Computed values

RuNiGe4 (I4/mcm) | PET-OMat-S (machine-learned potential) | C44: 22.21 GPa | Poisson's ratio (Voigt–Reuss–Hill average): 0.335
Ni2SeTe2 (P-1), (001) surface, 9.9 Å film | HSEsol | calculated energy band gap: 0.00 eV
orthorhombic GaMg14Sn (Amm2) | r2SCAN | lattice constant a: 10.09 angstrom | unit cell dimension b: 6.555 angstrom | c lattice constant: 10.72 angstrom
monoclinic CaGe2MgRh2 (C2/m) | r2SCAN | DOS near E_F (about ±0.4 eV): 0.446 states/eV per atom
orthorhombic AlN2Y (Pna21) | r²SCAN+D3(BJ)-ATM | ΔH_f: -1.66 eV/atom
rhombohedral InLa4Zn2 (R-3m), neutral interstitial O atom (O_i), 28-site supercell | PBEsol | DOS near E_F (about ±0.4 eV): 0.964 states/eV per atom
tetragonal Pd3W (100) (I4/mmm), 5.8-Å-thick slab | PBEsol | calculated energy band gap: 0.00 eV
monoclinic ordered W0.5Mo1.5C (P2) | r2SCAN | lattice constant a: 4.725 angstrom | unit cell dimension b: 6.057 angstrom | c lattice constant: 5.207 angstrom
AlB2-type BaGa2 (11-20) (P6/mmm), 13.1-Å-thick slab | vdW-DF-cx | electron work function: 2.58 eV
trigonal Al3Cu2RhZr3 (P31m), neutral Al vacancy defect (Vac_Al), 27-atom supercell, referenced to the pure elements | r²SCAN+D3(BJ)-ATM | formation energy: 3.16 eV
monoclinic AuBaScTe3 (110) (P21/m), 11.5-Å-thick slab | LDA | electron affinity (EA): 3.68 eV
Sr2PdZn (R3m), (11-20) surface, 4.4 Å film | r2SCAN | average nearest-neighbour interatomic distance: 2.718 angstrom | distance between the top and bottom atomic planes of the slab: 3.046 angstrom | minimum nearest-neighbour distance: 2.467 angstrom
CrW, (001)-oriented slab, ~13 Å slab cut parallel to {110} of the cubic parent structure, with V occupying the outermost Cr sites | HSE06 | DOS near E_F (about ±0.2 eV): 0.481 states/eV per atom
orthorhombic Al4Ir3Pt (Pmmm) | r2SCAN | DOS near E_F (about ±0.4 eV): 0.230 states/eV per atom
orthorhombic LiN4NbSc2 (Fmm2) | r²SCAN+D3(BJ) | hole effective mass (harmonic mean over directions): 0.916 mₑ
tetragonal Co2GaZn2 (P4/mbm) | r2SCAN | C33: 186.4 GPa | C44: 69.30 GPa | Poisson's ratio (Voigt–Reuss–Hill average): 0.316 | longitudinal sound velocity v_l (polycrystalline): 5.292 km s⁻¹ | transverse acoustic velocity v_T in polycrystalline form: 2.748 km s⁻¹ | Debye temperature Θ_D from the average sound velocity: 390.1 K
tetragonal Pd5Zr3 (110) (P4/mmm), 12.2-Å-thick slab | BEEF-vdW | calculated energy band gap: 0.00 eV
Pd5Zn6 (C2/m) | r2SCAN | lattice constant a: 7.251 angstrom | unit cell dimension b: 12.86 angstrom | c lattice constant: 4.297 angstrom | volumetric mass density: 9.505 g/cm^3 | average nearest-neighbour interatomic distance: 2.579 angstrom | β (conventional cell): 126.3 °
trigonal CCrMo (P3m1), neutral Cr vacancy defect (Vac_Cr), 27-site supercell | LDA | DOS near E_F (about ±0.4 eV): 0.681 states/eV per atom
rhombohedral As4Ga7P3 (R3m), Se incorporated on the As sublattice (Se_As) (site 3 of 4), with 25% selenium | r2SCAN | lattice constant a: 3.974 angstrom | c lattice constant: 68.22 angstrom | average bond length at the dopant site (4 nearest neighbors): 2.528 angstrom | relative change in volume per atom: 2.598 %
trirutile O6Ta2V (100), 4.8-Å-thick slab | PBEsol (remark: not the ground state) | maximum atom-resolved spin moment: 1.957 μB
orthorhombic CuFrO (100) (Cmcm), 9.1-Å-thick slab | r2SCAN | surface energy per unit area: 0.25 J m⁻²
NiPt (Pmc21) | r2SCAN | lattice constant a: 3.775 angstrom | unit cell dimension b: 7.944 angstrom | c lattice constant: 5.284 angstrom
tetragonal F6K2NaZn (I4/m), Al incorporated on the Zn sublattice (Al_Zn), site fraction 1/4 | PBEsol | DOS near E_F (about ±0.4 eV): 0.540 states/eV per atom